Fe2AlB2 (Cmmm), isolated Zr impurity by r2SCAN (remark: it replaces Al; with a chemical potential of -0.51 eV for the replaced atom) → E_sol relative to the pure solute element 0.63 eV